Simulation summary

PBE run on orthorhombic Hf2SiGeO8 (Immm) (remark: doubtful: it includes the strain energy of another functional's geometry) finished: energy of mixing from HfSiO4 and HfGeO4 in the Cmmm structure = 1.018 meV/atom